Within r2SCAN+rVV10//rev-vdW-DF2, H/CoSi(100) (Co/Si termination, Si precoverage 12.8 nm⁻²) (slab cell with a surface area of 1.56 nm²) (remark: the same calculation in rev-vdW-DF2 missed its lab check on clean surfaces; the slab's lower magnetic state isn't used; the clean surface's cell may differ in width) is found to have an adsorption energy relative to that on the clean surface (positive = destabilized) of -0.36 eV.
the surface reaction CH₃CHCHC_ads → CH₂CHCHC_ads + H_ads on single-crystal W(110) was studied in optB88-vdW//rev-vdW-DF2 (remark: not checked against measurements), where its surface reaction energy ΔE, each adsorbate in its own cell equals -0.55 eV.